We ran GGA-PBEsol on a (100)-oriented MnTaGe4 surface [#12] (4.1 Å film) (remark: doubtful: it includes the strain energy of another functional's geometry) and found that its surface energy is 1.25 J/m². We ran GGA-PBE on a (0001)-oriented hexagonal lanthanum oxide surface [#164] (6.2 Å film) and found that its surface energy is 0.64 J/m². We ran GGA-PBE on a (001)-oriented Sn2In2Au surface [#12] (19.1 Å film) and found that its surface energy is 0.33 J/m². We ran DFT-LDA on a (11-20)-oriented AlInAsSb surface [#160] (3.9 Å film) and found that its surface energy is 0.40 J/m². We ran GGA-PBE on a (010)-oriented AlAgSeTe surface [#9] (13.2 Å film) and found that its surface energy is 0.25 J/m². When a (110)-oriented θ-alumina surface [#12] (5.7 Å film) is calculated with r²SCAN (remark: doubtful: it includes the strain energy of another functional's geometry), the surface energy is 1.72 J/m². In the lab, Al2O3 (phase not stated) shows a mean surface energy of 0.905 J/m² (polycrystal). When the (11-20) surface of rhombohedral Bi [R-3m] (13.6 Å film) is calculated with GGA-PBEsol, the surface energy is 0.49 J/m². Experiment gives Bi (phase not stated) a mean surface energy of 0.501 J/m² (509 to 518 K). When the (10-10) surface of wurtzite BP [P63mc] (8.3 Å film) is calculated with GGA-PBEsol, the surface energy is 1.66 J/m². We ran GGA-PBEsol on a (001)-oriented orthorhombic tantalum(V) nitride surface (5.1 Å film) and found that its surface energy is 2.08 J/m². We ran PET-OMat-S (machine-learned potential) on a (110)-oriented Co2HfSc surface [#225] (6.7 Å film) and found that its surface energy is 1.65 J/m². When a (110)-oriented sodium bismuthide surface [#225] (10.8 Å film) is calculated with PBEsol+D3(BJ) (remark: doubtful: it includes the strain energy of another functional's geometry), the surface energy is 0.59 J/m². We ran PET-MAD-S 1.6 (machine-learned potential) on the (010) surface of orthorhombic PtSi [Pnma] (5.4 Å film) and found that its surface energy is 1.59 J/m².